PET-OMAD-S (machine-learned potential) gives trigonal tantalum titanium carbide (TaTiC) (P3m1) (remark: doubtful: the cell is unstable against strain in DFT) a Hill shear modulus of 94.85 GPa, a VRH Young's modulus of 242.1 GPa, a single-crystal elastic constant C11 of 377.7 GPa, a single-crystal elastic constant C12 of 88.35 GPa, a single-crystal elastic constant C13 of 91.59 GPa and a single-crystal elastic constant C33 of 325.8 GPa.

PET-OMAD-S (machine-learned potential) predicts that indium arsenide has a Hill shear modulus of 26.30 GPa, a VRH Young's modulus of 67.92 GPa, a single-crystal elastic constant C11 of 76.65 GPa, a single-crystal elastic constant C12 of 43.02 GPa, a single-crystal elastic constant C44 of 35.49 GPa and a Voigt-Reuss-Hill Poisson ratio ν_VRH of 0.291. Experiment gives InAs (F-43m) a shear modulus of 30.5 GPa (isotropic average), a Young's modulus of 76 GPa (polycrystal), a C11 of 83.29 GPa (zincblende, 298 K, n-type, ultrasound), a C12 of 45.3 GPa (cubic ZnS structure), a C44 of 39.59 GPa (single crystal, 293 K) and a Poisson's ratio of 0.28 (polycrystal).

PET-OMAD-S (machine-learned potential) gives GaAl2PAs2 (Cm) a Hill shear modulus of 37.77 GPa, a VRH Young's modulus of 96.23 GPa, a Voigt-Reuss-Hill Poisson ratio ν_VRH of 0.274, a Vickers hardness (empirical model) of 5.703 GPa, a vL (polycrystal) of 5.623 km s⁻¹ and a polycrystalline transverse sound velocity of 3.137 km s⁻¹.

PET-OMAD-S (machine-learned potential) predicts that cubic lithium silver bromide (LiAg₃Br₄) (Pm3̄m) has a Hill shear modulus of 10.77 GPa, a VRH Young's modulus of 29.88 GPa, a max. Γ phonon freq. (computed cell) of 137.4 cm⁻¹, a mixing enthalpy with respect to Fm3̄m AgBr and Fm3̄m LiBr of 6.495 meV per atom, a Voigt-Reuss-Hill Poisson ratio ν_VRH of 0.387 and a vL (polycrystal) of 3.124 km s⁻¹.